compound  symmetry  theory  remark  result
Nb2HfBa3O9  P-3m1, trigonal  r²SCAN  the magnetic order is undecided  largest atomic moment 0.25 μB; magnetisation 0.00 T; size of the spin polarisation at Fermi level 0.0 %; lead of parallel spins over the best other order -3 meV per magnetic atom
CuCs3O3  Cmcm, orthorhombic  r²SCAN  -  largest atomic moment 0.76 μB; magnetisation 0.00 T; lead of parallel spins over the best other order -1 meV per magnetic atom
U2PbO4F4  C2/m, monoclinic  r2SCAN+rVV10  -  largest atomic moment 0.89 μB; magnetisation 0.00 T; lead of parallel spins over the best other order -9 meV per magnetic atom
Fe3O2F5  C2  r2SCAN+U  -  largest atomic moment 4.02 μB; lead of parallel spins over the best other order -184 meV per magnetic atom